rev-vdW-DF2 predicts that NO on Ru(0001) precovered with C5HF6O2 (hfac) at 1.3 per nm² (1.59 nm² cell, hfac: hexafluoroacetylacetonate) (remark: this method missed its lab check on clean surfaces; the clean surface's cell may differ in width) has a ΔΔE_ads vs. clean surface (positive = weaker binding) of -0.05 eV.
hybrid DFT (HSE06) predicts that the carbon–antimony complex (C_i–Sb_Si) in diamond cubic Si (Fd-3m) (N↑ − N↓ equivalent to 1 μB at q = 0 and 0 μB at q = -1) (remark: such values missed their lab check) has a PL band width W(0 K) for hole capture by the -1 state of 0.11 eV.
binary-encounter-Bethe (BEB) theory on G0W0 levels//ωB97X-D3(BJ) predicts that gaseous BMe2(OMe) (name: methoxydimethylborane) (remark: not checked against measurements) has an electron-impact total ionization cross section (TICS) at 100 eV of 12.7 Å², an electron-impact total ionization cross section (TICS) at 200 eV of 10.1 Å², an electron-impact total ionization cross section (TICS) at 500 eV of 5.98 Å² and an electron-impact total ionization cross section (TICS) at 1000 eV of 3.63 Å².
RPBE gives O diffusion along the Σ13 (320)[001] symmetric tilt grain boundary in fcc Cu (remark: the same calculation in r2SCAN missed its lab check) an O_i migration barrier, [001] direction of 0.41 eV and an O_i migration barrier, [2-30] direction of 1.21 eV.
B2GP-PLYP-D3(BJ)//ωB97X-D3(BJ) gives the gas-phase dissociation Zr(NMe2)3(O2CH) → Zr(NMe2)3 + O2CH (remark: not checked against measurements) a ΔE_diss(0 K) of 5.93 eV.
RPBE//rev-vdW-DF2 predicts that CO2 on Mo3Si(110) with Si termination and an O precoverage of 17.0 per nm² (surface cell area 1.35 nm²) (remark: the same calculation in rev-vdW-DF2 missed its lab check on clean surfaces; the surface itself rearranges; the layer rearranges into a lower form than its reference; an adsorbed state may be short-lived; the layer has a lower arrangement that the search missed; the search may have missed a lower arrangement of the layer; may include a further rebuilding of the surface) has an adsorption energy E_ads (negative = bound) of 0.08 eV.
LAK with a full core hole on r²SCAN geometries gives an O atom (neighbours In at 2.14 Å (which has 4 O), In at 2.21 Å (6 O), In at 2.27 Å (5 O), In at 2.27 Å (6 O); 2.16 Å from the defect) at an O vacancy (charge +2; the missing O was bonded to 3 In and 1 Ga; nearest metals In at 2.1 Å, In at 2.2 Å, In at 2.6 Å, Ga at 2.6 Å and In at 3.6 Å) in amorphous oxide of In and Ga in the atomic ratio 3:1 (broadening of 1 eV, energy axis shifted so the ZnO peak matches experiment) (remark: not checked against measurements; a learned potential made the glass) a X-ray absorption cross-section σ at O K-edge peak 1 of 2 of 1.18 Mb and an oxygen K-edge photoabsorption cross section at peak 2 of 2 of 0.84 Mb.
DFT (r2SCAN) predicts that the silicon–germanium complex (Si_Y–Ge_Y) in C-type Y2O3 (charge -2, C1 symmetry, local vibrational mode: the highest of 3, mainly a stretch of O-Si) has a fraction of the mode's kinetic energy on one O atom 1.65 Å from the defect Si atom of 0.54, a KE(defect Si)/KE(mode) of 0.40, a fraction of the mode's kinetic energy on one O atom 1.70 Å from the defect Si atom of 0.02 and a displacement angle θ relative to ⟨100⟩ (defect Si) of 11 °.
rev-vdW-DF2 gives atomic O on the Ni/Si-terminated NiSi(010) surface (axes b < a < c, the most weakly bound atom of an adsorbed layer of 10.4 O atoms/nm² (6 per cell), with the others left on the surface, most stable site) an O height above the topmost atoms of the clean surface of 1.34 Å, an O–Si NN distance of 1.66 Å, a shortest distance from this oxygen atom to another oxygen atom of the layer of 2.54 Å and a Bader effective charge of O of -1.52 e.
DFT (r2SCAN) gives the hydrogen–titanium complex (H_i–Ti_Hf) in ferroelectric orthorhombic HfO2 (charge +2, C1 symmetry, local vibrational mode: the highest of 3, mainly a stretch of O-H) a KE(defect H)/KE(mode) of 0.94 and a fraction of the mode's kinetic energy on one O atom 0.97 Å from the defect H atom of 0.06.
r²SCAN+rVV10 predicts that a Ti atom (bonded to 4 Br, and to 4 Rh of the surface) of intact adsorbed TiBr4 on clean Rh(111) surface (adsorbed at a surface density of 1.01 × 10¹⁴ per cm²) (remark: partly dissociated, with a bond stretched by over 18%) has a length of the shortest titanium–bromine bond of 2.53 Å, a maximum Ti–Br bond length of 2.86 Å, a shortest Ti–Rh_surf bond distance of 2.18 Å, a d_max(Ti–Rh) to the surface of 3.05 Å and a height h above the top non-H atom of the adsorbate-free slab of 1.9 Å.
PBEsol on rescaled r²SCAN geometries predicts that (100) cleavage of KTaO3 (Pm-3m) (cubic perovskite, interplanar spacing 2.00 Å at the cleavage plane, asymmetric termination with K+O on one face and Ta+O on the other) (remark: not checked against measurements) has a maximum traction under rigid separation (estimated at the r2SCAN peak-traction opening) of 27.1 GPa.
binary-encounter-Bethe (BEB) theory on Hartree-Fock orbitals with an ωB97M-V threshold gives gaseous PdF(hfac) (name: fluoro(hexafluoroacetylacetonato)palladium) (remark: not checked against measurements) a Maxwellian-averaged ionization rate coefficient at an electron temperature of 2 eV of 1.2e-16 m³/s, a Maxwellian-averaged ionization rate coefficient at an electron temperature of 3 eV of 1.2e-15 m³/s, a Maxwellian-averaged ionization rate coefficient at an electron temperature of 5 eV of 1.1e-14 m³/s and a Maxwellian-averaged ionization rate coefficient at an electron temperature of 10 eV of 8e-14 m³/s.
PBEsol ΔSCF on r²SCAN geometries gives B on N's site next to Si on B's site in h-BN (P63/mmc) (at the measured lattice, charge +1, atom: Si with 3 N at 1.70 to 1.92 Å and 1 B at 1.85 Å, part of the defect) (remark: such values missed their lab check; the frozen core may make Si's shifts 10 to 20% too large) a Si 2p BE shift referenced to the silicon-on-boron defect with charge +1 of -0.88 eV.
HSE06 on r²SCAN geometries gives an O atom (bonded to 2 In and 1 Ga; to 3 In and 1 Ga without the defect; 3.93 Å from the defect) at an O vacancy holding one H (charge -1; as H on metal; the missing O was bonded to 2 In and 2 Ga; nearest metals In at 1.9 Å, Ga at 1.9 Å, Ga at 2.1 Å, In at 2.6 Å and Ga at 3.5 Å) in amorphous oxide of In and Ga in the atomic ratio 2:1 (remark: such values missed their lab check; a learned potential made the glass; metals trap two of the electrons, and in HSE06 such forms are almost never as stable as charge +1) a nuclear quadrupole coupling constant C_Q of ¹⁷O of 3.21 MHz.
hybrid DFT (HSE06) predicts that the germanium–germanium complex (Ge_La–Ge_La) in A-type La2O3 (spin-1/2 center with charge -1 and roughly C1 symmetry) (remark: this charge is never the stable one) has a summed spin population Σρ(Ge) of 0.51 electrons, a summed spin population Σρ(La) of 0.04 electrons and a summed spin population Σρ(O) of 0.45 electrons.